Simulation summary

PBEsol on r2SCAN geometries run on Pd (palladium) (Fm-3m), glide on (110) with slip vector 1/2[1-10] (remark: not checked against measurements) finished: γ_usf with in-plane atomic positions held fixed and relaxation along the plane normal = 732 mJ/m²
PBEsol on r2SCAN geometries run on Sc (P63/mmc), slip by 1/3[-1-123] on (11-22) (remark: not checked against measurements) finished: unstable stacking fault energy γ_usf with in-plane relaxation also allowed = 683 mJ/m²